Simulation summary

Compound	Case	Theory	Surface energy γ [J/m^2]
(110)-oriented NbRuSb half-Heusler surface	8.7 Å film	PBE	1.78